Simulation summary

PBEsol at r²SCAN's lattice predicts that the B(C)–S(C) pair in 4H-carborundum (4H host, defect charge 0, C1 with pseudo-Cs symmetry) has an interatomic distance d_B–Si from the defect B, averaged over 4 adjacent Si atoms of 1.903 Å.